Calculated properties

DFT (PBEsol) run on AlB3Sb4 [No. 160] finished: lowest ω_opt(Γ) (< 0 if imaginary) = 44.43 cm^-1
DFT-LDA run on BrI3Mg2 [No. 6], uniaxial [010] strain of +3% finished: lowest ω_opt(Γ) (< 0 if imaginary) = 64.62 cm^-1
hybrid DFT (HSE06) run on CdK2Se4Si [No. 121] finished: lowest ω_opt(Γ) (< 0 if imaginary) = 63.79 cm^-1
DFT (PBEsol) run on GeTa [No. 156] finished: lowest ω_opt(Γ) (< 0 if imaginary) = 38.76 cm^-1